Simulation summary

| Formula | Space group | Theory | Calculated E$_g$^dir [eV] |
|---|---|---|---|
| Cd$_4$S$_3$Se | No. 6 | PBE0 | 2.470 |